Simulation summary

DFT (r2SCAN) predicts that Tl2C2O4 (P21/c) has an electron mass within layers of 1.4 m_e, an electron density of states mass of 2.7 m_e, an effective density of conduction states at 300 K of 1.1e+20 per cm³, a distance to the next conduction band of 0.33 eV, a hole mass of 1.8 m_e and a hole mass within layers of 2.2 m_e.

r2SCAN+rVV10 gives orthorhombic Ce1 S3 (Cmcm, no. 63) an electron mass within layers of 11 m_e, an electron density of states mass of 28 m_e, an effective density of conduction states at 300 K of 3.8e+21 per cm³, a distance to the next conduction band of 0.00 eV, a hole mass of 2.7 m_e and a hole mass within layers of 1.9 m_e.